Calculations on NiIn2Co5 (space group R3m, No. 160) with N12 yield a DOS near EF (about ±0.2 eV) of 1.118 states/eV per atom, a spin polarization ratio near the Fermi energy of -66.28 % and a largest local spin magnetic moment μ_spin of 1.738 μ_B.